ordered GaP0.5As0.375Sb0.125 (P3m1) / r²SCAN-L / formation energy -0.38 eV/atom
AlGeP (P3m1) / PBEsol / formation energy -0.33 eV/atom
BaSc2ZnSe5 (I4/mcm) / PET-MAD-S 1.6 (machine-learned potential) / formation energy -1.67 eV/atom
FeCoNi2 (P4/mmm) / LDA / formation energy -0.04 eV/atom
In4Al2NSbAs4 (Pm) / HSE06 / formation energy -0.21 eV/atom
BaNiCuSi (P-6m2) / PBEsol / formation energy -0.37 eV/atom
CaNi3Al2 (P6/mmm) / PBEsol / formation energy -0.48 eV/atom
Ba5MgS6 (C2/m) / r2SCAN / formation energy -2.21 eV/atom
Hf3ON (R3m) / MACE-MPA-0 (machine-learned potential) / formation energy -1.77 eV/atom
Pd3Cu2Ag (P-3m1) / SevenNet-0 (machine-learned potential) / formation energy -0.06 eV/atom
CuAl4 (R-3m) / HSE06 / formation energy -0.05 eV/atom
RbTaOBr4 (C2) / r²SCAN+D3(BJ) / formation energy -1.93 eV/atom